DFT results

formula	symmetry	method	net magnetic moment [μB/atom]
Co4Y2SiGeAs2	Amm2, no. 38	DFT (r2SCAN)	0.30